Calculated properties

Within r²SCAN, C diffusion along the Σ3 (111)[1-10] symmetric tilt grain boundary in bcc Mo (remark: this method missed its lab check) is found to have an E_segr vs the solute in its ground-state site in bulk Mo (<0 = bound) of -2.43 eV.